DFT results

formula; functional; remark; result
amorphous Hf₀.₅₉Nb₀.₁₉La₀.₁₂Zr₀.₁O₂.₀₄; DFT-r2SCAN; a learned potential made the glass; static dielectric constant 23.8
amorphous Zn₀.₆₆Ga₀.₃₄O₁.₁₇; r2SCAN with HSE06's shift; a learned potential made the glass; index of refraction (n) for 633 nm light 1.970
amorphous Si₀.₆₂P₀.₂Zn₀.₁₈O₁.₉₂; DFT-r2SCAN; a learned potential made the glass; static dielectric constant 5.02
amorphous Zn₀.₆₆Hf₀.₂₅Al₀.₀₉O₁.₂₉; DFT-r2SCAN; a learned potential made the glass; static dielectric constant 15.6
amorphous Hf72Mg23Al5 oxynitride with 27% N; r2SCAN+rVV10; a learned potential made the glass; "density ρ 8.335 g/cm3; Young's modulus of elasticity 149 GPa; average cation CN 5.61; average nearest-neighbor bond length 2.090 angstrom; formation energy -2.99 eV per atom"
amorphous Al55Zr24Si16Hf5 oxide; r2SCAN+rVV10; a learned potential made the glass; "density ρ 4.019 g/cm3; Young's modulus of elasticity 127 GPa; average cation CN 5.01; average nearest-neighbor bond length 1.900 angstrom; formation energy -3.30 eV per atom"
amorphous Zr₀.₅₅La₀.₂₈Hf₀.₁₇O₁.₈₆; r2SCAN with HSE06's shift; a learned potential made the glass; "calculated Tauc-plot optical bandgap 5.20 eV; index of refraction (n) for 633 nm light 2.126"
amorphous Hf70Y22Sr8 oxide; r2SCAN+rVV10; a learned potential made the glass; "density ρ 8.178 g/cm3; Young's modulus of elasticity 121 GPa; average cation CN 6.46; average nearest-neighbor bond length 2.196 angstrom; formation energy -3.75 eV per atom"
amorphous Si34Se66; r2SCAN with HSE06's shift; "a learned potential made the glass; this method failed a lab check: Tauc gap, between like materials"; calculated Tauc-plot optical bandgap 2.58 eV
amorphous Si81Ta19 oxide; DFT-r2SCAN; a learned potential made the glass; formation energy -2.915 eV per atom
amorphous Ta₀.₅Ba₀.₃Al₀.₂O₁.₈₅; DFT-r2SCAN; a learned potential made the glass; static dielectric constant 14.4
amorphous silicon-carbon-nitrogen-hydrogen (35 at.% Si, 11 at.% C, 33 at.% N and 21 at.% H, ρ = 2.278 g/cm³); r2SCAN+rVV10; a learned potential made the glass; "Young's modulus of elasticity 137 GPa; average nearest-neighbor bond length 1.796 angstrom; formation energy -0.571 eV per atom; scalar pressure -3.4 GPa"